| Formula | Symmetry | Case | Functional | Remark | Result |
|---|---|---|---|---|---|
| C3Nb3Zr | R3m | (11-20) face, 7.9 Å slab | DFT (PBEsol) | - | work function 3.5 eV |
| In3N4Y | Pm-3m | - | DFT (LDA) | - | electronic density of states near the Fermi level (within about 0.4 eV) 0.232 states/eV per atom |
| SnTi3 | Pm-3m | Ge(Sn) defect, site fraction 1/8 | DFT (PBEsol) | - | electronic density of states near the Fermi level (within about 0.4 eV) 1.409 states/eV per atom |
| CaPdBi | - | (100) film, about 11 Å thick (on the ordered crystal's own axes) | DFT (PBEsol) | - | electronic density of states near the Fermi level (within about 0.2 eV) 0.489 states/eV per atom |
| B4Co2Ta | Immm | (001) face, 12.4 Å slab | DFT (PBEsol) | - | work function 5.1 eV |
| AlCs6Sb3 | P21/m | (010) face, 6.4 Å slab | r2SCAN+rVV10 | - | E_vac − E_VBM 1.8 eV |
| Al6As5P | C222 | P(Al) (q = 0) defect (next to 3 As and 1 P), 48-atom supercell | TASK | - | calculated max. energy gap near E_F 1.397 eV; calculated ε(lowest unoccupied) − ε(highest occupied) 0.726 eV |
| HfP2Y | R-3m | - | mBEEF | doubtful: it includes the strain energy of another functional's geometry | E_f -1.5 eV/atom |
| Si9C | I-4 | neutral H interstitial, 30-atom cell | hybrid DFT (HSE06) | - | calculated max. energy gap near E_F 1.268 eV; calculated ε(lowest unoccupied) − ε(highest occupied) 0.000 eV |
| H3HgP | P21/m | 2D form, 3L | TASK | - | E_vac − E_VBM 5.0 eV |
| CsKO | C2/m | (001) surface, 13.5 Å film | GAM | - | CBM depth below vacuum 1.7 eV |
| clausthalite (lead selenide) | - | v(Se) (q = 0) defect, 32-atom supercell | BEEF-vdW | doubtful | total magnetic moment per cell 0.155 Bohr magnetons; maximum local spin moment 0.007 Bohr magnetons |
| Ir2Mo | I41/amd | (001) face, 11.5 Å slab | DFT (PBEsol) | - | work function 5.1 eV |
| Cd2S2SeSn | P3m1 | - | DFT (r2SCAN) | - | unit cell dimension a 3.998 Å; c-axis length 9.779 Å; mass density 5.968 g cm⁻³; mean distance to the closest neighbouring atom 2.786 Å; min. internuclear distance 2.739 Å |
| BaAg3Sb2 | P-1 | neutral Sb vacancy (5-fold site), 24-atom cell, from the pure elements | hybrid DFT (HSE06) | doubtful: it includes the strain energy of another functional's geometry | ΔE_f 1.2 eV |
| BrCs2Hg | Cmcm | (001) face, 5.2 Å slab | DFT (r2SCAN) | - | calculated band gap E_g 0.0 eV |
| Ba2MgF6 | P-3m1 | - | hybrid DFT (HSE06) | - | unit cell dimension a 5.777 Å; c-axis length 4.500 Å; mass density 5.273 g cm⁻³; mean distance to the closest neighbouring atom 2.164 Å; min. internuclear distance 1.988 Å |
| Ni2PtZr5 | P-4m2 | - | EAM (force field) | - | highest Γ-point phonon frequency of the simulation cell 339.4 cm-1 |
| Co5Ni2 | - | (001)-oriented slab, ~11 Å thick ({210} of the parent cubic lattice), outermost Co replaced by Cu | DFT (r2SCAN) | - | net magnetic moment μ 1.2 μ_B/atom |
| CrP4 (chromium tetraphosphide) | C2/c | (001) face, 7.9 Å slab | vdW-DF2 | doubtful | net magnetic moment μ 0.1 μ_B/atom |
| spinel zinc gallate | - | Rh(Zn) defect, Rh doping level: 12.5% | PBEsol+DMFT | - | largest long-lived d-shell local moment in the paramagnetic state 2.666 Bohr magnetons; largest instantaneous d-electron local moment 2.722 Bohr magnetons |
| PdPtZr6 | I4/mmm | (100) face, 4.7 Å slab | hybrid DFT (HSE06) | doubtful | electronic density of states near the Fermi level (within about 0.2 eV) 0.626 states/eV per atom |
| Rh6Sc5Zr | C2/m | Pd(Rh) defect (next to 6 Sc and 2 Zr), site fraction 1/18 | BEEF-vdW | doubtful: it includes the strain energy of another functional's geometry | substitution energy 0.4 eV |
| BaLa2O4 | Fd-3m | Nd(La) defect, site fraction 1/8 | hybrid DFT (HSE06) | doubtful | calculated max. energy gap near E_F 4.433 eV |